Calculated properties

At the r2SCAN level, CaYPt2 (P4/mmm) shows a net spin moment of 0.00 μB per atom.
According to r2SCAN, ReOs₆ (Pnma) has a net spin moment of 0.00 μB per atom.
At the r²SCAN+U level, NaMn₂F₇ (C2/c) shows a net spin moment of 0.80 μB per atom.
At the r2SCAN level, Mn₂Ni₄GaGe (P4/mmm) shows a net spin moment of 1.15 μB per atom.